Computed values

S3SnTeZr, nanosheet / DFT-PBEsol (remark: doubtful: the cell and its end members may not have kept one structure) / ΔE_mix vs. isostructural 2D ZrSnTe4 and 2D ZrSnS4: -8.001 meV per atom
ZrSnTe3S, sheet / MACE-MPA-0 (machine-learned potential) (remark: doubtful: the cell and its end members may not have kept one structure) / ΔE_mix vs. isostructural 2D ZrSnTe4 and 2D ZrSnS4: -36.88 meV per atom